| Formula | Symmetry | Functional | Shortest Mo–Mo bond length [Å] | Shortest Nb–Nb bond length [Å] |
|---|---|---|---|---|
| NbMo4 | C2/m | r2SCAN | 2.70 | 2.76 |